amorphous Al₂O₃ surface carrying 7.2 × 10¹⁴ OH/cm², band of the bend of OH bonded to two Al (the highest in wavenumber of 6 such; one mode per cell), 1.1 nm² surface cell
functional: DFT (PBEsol)
remark: not checked against measurements; one small patch, and a learned potential made the glass
I_IR per cell (E ⊥ surface): 33 km/mol

non-crystalline SiO₂ with 4.1 surface OH groups per square nanometer, SnCl4 adsorbed, surface cell area 1.45 nm²
functional: rev-vdW-DF2//r2SCAN+rVV10
remark: not checked against measurements; one patch of a glass that a learned potential made; the slab has a lower form
molecular E_ads, negative for exothermic adsorption: -0.60 eV

amorphous In-Ga-Zn oxide (In:Ga:Zn = 1:3:2), O atom (bonded to 1 In, 1 Ga and 1 Zn; 3.00 Å from the defect) at an O vacancy (charge +2; the missing O was bonded to 1 In, 1 Ga and 1 Zn; nearest metals In at 2.4 Å, Zn at 2.4 Å, Ga at 3.2 Å, Ga at 3.3 Å and In at 3.4 Å)
functional: r2SCAN meta-GGA
remark: such values missed their lab check; a learned potential made the glass; includes a lasting rearrangement of the glass
nuclear quadrupole coupling constant C_Q of ¹⁷O: 6.23 MHz
quadrupolar asymmetry: 0.34

gas-phase dissociative ionization e⁻ + TaCl5(NCMe) → TaCl4(NCMe)⁺ + Cl + 2 e⁻, NCMe: acetonitrile
functional: r2SCAN-D4//ωB97X-D3(BJ)
remark: not checked against measurements
thermodynamic energy threshold E_thr at 0 K: 10.03 eV

fluorinated (1̄11) surface of monoclinic HfO₂ with 18.3 F atoms per nm², ligand transfer F* + SiCl4 → Cl* + SiFCl3, which hands Cl to a top Hf atom (originally bonded to 5 F and 3 O), 1.31 nm² supercell
functional: r2SCAN+rVV10
remark: the starting site has a lower form; the surface is metastable, as it has a lower form
interatomic Cl-Hf distance in the activated complex (bond made by the reaction): 2.70 Å
interatomic Si-F distance in the activated complex (bond made by the reaction): 1.76 Å
Si-Cl separation at the saddle point (bond broken in the reaction): 2.38 Å
F-Hf separation at the saddle point (bond broken in the reaction): 2.15 Å
lower bound on the imaginary-mode wavenumber of the transition state: 46 cm^-1

reaction TiCpNCl* → TiCpCl* + N* on N/Ti-terminated TiN(100)
functional: harmonic transition-state theory on optB88-vdW//rev-vdW-DF2
remark: the same calculation in rev-vdW-DF2 missed its lab check on barriers
log10 of the forward rate constant in s⁻¹ at 200 °C: -14.9
log10 of the forward rate constant in s⁻¹ at 300 °C: -10.1
log10 of the forward rate constant in s⁻¹ at 400 °C: -6.7
log10(k_rev/s⁻¹) at 300 °C, per site at unit coverages: 11.3

aqueous Si-Sn scission with OH⁻ as the etching species (SiF₃-SnH₃ cluster for SiGeSn), microsolvated by 3 extra waters, 1 mol/L etchant, associative route
functional: r2SCAN-D4/SMD//B3LYP-D4
remark: this method missed its lab check; rough, as its top isn't a saddle
effective activation Gibbs energy at 25 °C (maximum rise above the lowest preceding minimum, reactants included): 33.3 kJ mol⁻¹
log10 of the per-bond transition state theory rate in s⁻¹ at 25 °C in 1 M etchant: 7.0

trigonal V₂N (vanadium nitride) (space group No. 162), Al diffusion via vacancies, V-site substitutional–vacancy pair, vacancy also on the V site
functional: optB86b-vdW on r2SCAN geometries
remark: the same calculation in r2SCAN missed its lab check
extrinsic diffusion activation energy (fixed vacancy concentration): 2.44 eV

amorphous In-Ga-Zn oxide (In:Ga:Zn = 2:1:1), In atom (bonded to 5 O; to 6 O without the defect; 2.60 Å from the defect) at an O vacancy holding one H (charge -1; as H on metal; the missing O was bonded to 3 In and 1 Zn; nearest metals Ga at 1.6 Å, In at 1.7 Å, In at 2.4 Å, Zn at 3.0 Å and In at 3.6 Å)
functional: HSE06 on r2SCAN geometries
remark: such values missed their lab check, which had only other elements; a learned potential made the glass; metals trap two of the electrons, and in HSE06 such forms are almost never as stable as charge +1; the sign means little, as η is near 1
C_Q(¹¹⁵In): -203 MHz

heavily doped InP (F-43m) with 3.7% substitution of P by Si ([Si] = 7.3×10²⁰ cm⁻³), neutral dopants in a periodic supercell, lattice constants fixed at the undoped r2SCAN+rVV10 values, without SOC
functional: r2SCAN meta-GGA
remark: not checked against measurements
doping-induced valence band edge shift (aligned at the host cores): 0.194 eV
band-unfolding weight of the VBM state: 81 %
atom-projected weight of Si at the valence band edge E_V: 8.7 %
conduction-band shift ΔE_c relative to the undoped crystal, aligned at the host cores: 0.084 eV
Bloch spectral weight of the CB edge: 96 %
Si-projected weight of the conduction-band edge: 0.7 %

gas-phase dissociation GaMe(OiPr) → GaMe + OiPr
functional: PBE0-D3(BJ)//ωB97X-D3(BJ)
remark: not checked against measurements
bond dissociation energy (BDE) at 0 K: 2.31 eV

layered hexagonal (held flat) GaN with La on 33.3% of the cation sites, clamped to the wurtzite phase's (0001) plane at +2% biaxial strain, one quasi-random Ga32La16N48 cell
functional: DFT-LDA
remark: not checked against measurements
lattice parameter a: 3.462 Å
lattice parameter c: 5.543 Å

gas-phase dissociation GaMe(NMe2) → GaMe + NMe2
functional: ωB97M-V//ωB97X-D3(BJ)
remark: not checked against measurements
bond dissociation energy (BDE) at 0 K: 1.46 eV

heavily doped SiGe (F-43m) with 0.926% substitution of Si by Al ([Al] = 2.2×10²⁰ cm⁻³), ordered alloy, periodic dopants in charge state q = 0, undoped lattice parameters from r2SCAN, w/o SOC
functional: LAK on r2SCAN geometries
remark: not checked against measurements
free-hole-to-acceptor ratio p/N_A: 1

Cu_4 on unpassivated Si(100) p(2×2) (buckled-dimer reconstruction), lowest-energy 3D or upright configuration
functional: r2SCAN+rVV10
remark: an atom lies within the surface
min. d(Cu–Cu), intracluster: 2.40 Å
min. distance to a surface silicon atom: 2.28 Å
total Bader charge of the cluster: -0.02 e
net Hirshfeld spin moment of the cluster: 0.0 Bohr magnetons
energy to detach the cluster from the support with its shape held frozen (positive if bound): 9.26 eV

I* on Si-terminated tetragonal MoSi₂(112) with additional Si preadsorbed at a coverage of 16.9 nm⁻², supercell area of 1.24 nm²
functional: optB88-vdW//rev-vdW-DF2
remark: the same calculation in rev-vdW-DF2 missed its lab check on clean surfaces; the surface itself rearranges; the layer rearranges into a lower form than its reference; the layer has a lower arrangement that the search missed
adsorption energy E_ads (negative = bound): -2.77 eV
change in adsorption energy relative to the clean surface (positive = weaker binding): -0.04 eV

a 4-atom W cluster on bare TiC(100), unreacted with the surface
functional: DFT (PBEsol)
remark: the same calculation in r2SCAN+rVV10 missed its lab check
energy of the heaped or upright form less the flat-lying form: 3.14 eV

Σ31 (51-60)[0001] symmetric tilt grain boundary in hcp Ru
functional: r2SCAN meta-GGA
remark: a lower structure may exist
largest interstitial void radius, measured to the nearest nucleus: 2.00 Å

conversion of [Co(OH)₂(H₂O)₄] to [Co(OH)₃(H₂O)₂]⁻ in water by H⁺ dissociation coupled with H₂O elimination
functional: r2SCAN-D4/SMD//B3LYP-D4 with 12 explicit outer waters
remark: the same calculation in ωB97M-V/SMD missed its lab check; the method's mean absolute error on like measurements is 2.6 log units
negative base-10 logarithm of the acid dissociation constant at 25 °C: 8.3

amorphous Si3N4 with 4.3 NH2 and 4.3 NH per nm², tetrakis(dimethylamido)hafnium adsorbed on a full inhibitor layer of butanoic acid (bound by nPrCOOH + NH2* → C4H7O2* + NH3; 4.3 per nm²), 1.16 nm² cell
functional: rev-vdW-DF2//r2SCAN+rVV10
remark: not checked against measurements; one patch of a glass that a learned potential made; the slab has a lower form
molecular E_ads, negative for exothermic adsorption: -0.68 eV

Br-adsorbed NiAl(110) (θ = 4.3 Br/nm², initially adsorbate-free surface), 0.92 nm² supercell
functional: r2SCAN+rVV10
initial-state mean Bader charge of the surface aluminum atoms that go on to bond 1 added Br: 1.51 e
⟨q_Bader⟩ after modification, surface Al coordinated by 1 added Br: 1.82 e
pre-modification average Al–Ni back-bond distance (bonds that remain unbroken) at surface Al sites that bind 1 added Br: 2.508 Å
mean Al–Ni back-bond length after modification, intact back bonds of surface Al bonded to 1 added Br: 2.477 Å

amorphous indium gallium oxide (1:2 In:Ga) with one O replaced by N, O site, d(O–Ga) = 1.94, 1.97 Å and d(O–In) = 2.19 Å in the pristine structure, E_F = E_CBM, chemical potentials from ½N₂ and ½O₂
functional: HISS
remark: a learned potential made the glass; not checked against measurements, and a related check on crystals missed; one site in one model
ΔE_f (charge +1): 6.59 eV
ΔE_f (charge -1): 3.82 eV

clean RuAl(110) surface, O atom (in Cl2MoO2; bonded to Mo, and to Al and 2 Ru of the surface) of reacted MoO2Cl2 (split into Cl2MoO (on Al and Ru) and O (on Al and Ru)), adsorbed at an areal density of 1.00/nm²
functional: r2SCAN+rVV10
remark: other products may be lower
oxygen–molybdenum bond length: 2.21 Å
distance from adsorbate O to the bonded surface Al atom: 1.80 Å
minimum adsorbate–substrate bond length d(O–Ru): 2.08 Å
d_max(O–Ru_surf): 2.23 Å
height z (z = 0 at the top heavy atom of the adsorbate-free surface): 1.2 Å

amorphous In-Zn oxide (In:Zn = 1:2), O atom (neighbours Zn at 2.08 Å (which has 5 O), Zn at 2.09 Å (4 O), In at 2.12 Å (5 O), In at 2.12 Å (6 O); 2.42 Å from the defect) at interstitial H (charge 0; as H on metal; nearest metals Zn at 1.8 Å, Zn at 1.8 Å, Zn at 1.9 Å, Zn at 2.8 Å and In at 3.2 Å)
functional: r2SCAN meta-GGA
remark: a learned potential made the glass; this form is never the stable one in HSE06
isotropic hyperfine interaction constant of the ¹⁷O nucleus: -30.4 MHz
¹⁷O HFC tensor principal value of least magnitude: -16.3 MHz
principal ¹⁷O HFCC (middle in magnitude): -16.4 MHz
¹⁷O HFC tensor principal value of greatest magnitude: -58.6 MHz